DFT results

With PBE0-D3(BJ), we obtain for the gas-phase reaction Ta(NMe2)5 + NH3 → Ta(NH2)(NMe2)4 + HNMe2 an absolute value of the TS imaginary frequency of 1150 cm-1, an interatomic distance between nitrogen and hydrogen in the transition state, for the bond that breaks of 1.237 Å, an interatomic distance between tantalum and nitrogen in the transition state, for the bond that breaks of 2.319 Å, a TS N-H bond distance (bond being made) of 1.346 Å and a TS Ta-N bond distance (bond being made) of 2.269 Å.